Calculated properties

Task: estimate the scalar-relativistic Hartree-Fock result for the isolated neutral Ti–Ru diatomic system (lowest-energy electronic solution found, vs. two non-interacting atoms) (remark: not checked against measurements).
Answer: potential energy of interaction with the atoms 0.6 Å apart 937.8 eV, potential energy of interaction with the atoms 0.7 Å apart 531.9 eV, potential energy of interaction with the atoms 0.8 Å apart 299.6 eV, potential energy of interaction with the atoms 0.9 Å apart 173.7 eV, potential energy of interaction with the atoms 1 Å apart 103.3 eV and potential energy of interaction with the atoms 1.1 Å apart 62.21 eV

Task: estimate the scalar-relativistic LDA result for the isolated neutral N–Cd diatomic system (lowest-energy electronic solution found, vs. two non-interacting atoms) (remark: not checked against measurements).
Answer: potential energy of interaction with the atoms 1.6 Å apart 1.675 eV, potential energy of interaction with the atoms 1.8 Å apart 0.117 eV, potential energy of interaction with the atoms 2 Å apart -0.457 eV and potential energy of interaction with the atoms 2.2 Å apart -0.632 eV